Computed values

compound	system	method	remark	mean F-Zr ICOHP for added fluorine bonded to 1 Zr [eV]	mean fluorine–zirconium bond order (ICOBI) for added fluorine bound to 1 Zr
a rearranged form of fluorinated monoclinic ZrO2(-111), with F, after adsorbing 6.0 HF per nm²	1.33 nm² cell	r2SCAN+rVV10	a rebuilt layer, which a real surface needn't reach; from a provisional projection	-6.50	0.83